With PET-OMat-S (machine-learned potential), we obtain for Co4Ir2Ni3 (C2/m) a ΔH_f of 0.0 eV atom⁻¹. Calculations on CoNi3In4 (Im-3m) with DFT (LDA) (remark: doubtful) yield a ΔH_f of -0.1 eV atom⁻¹. Calculations on Hf₂Ti₃VIn₂C₂ (Fmmm) with DFT-PBEsol yield a ΔH_f of -0.5 eV atom⁻¹. With DFT (LDA), we obtain for SrMg₂Ti₂O₇ (Imm2) (remark: doubtful: it includes the strain energy of another functional's geometry) a ΔH_f of -3.4 eV atom⁻¹.